First-principles data

compound & space group & case & theory & remark & formation energy [eV] \\
\hline
ordered Si$_{0.5}$Ge$_{0.5}$ & No. 156 & neutral v$_\text{Si}$ (site 3 of 6), 36-atom host supercell, Si-rich regime & DFT (PBEsol) & doubtful & 2.46 \\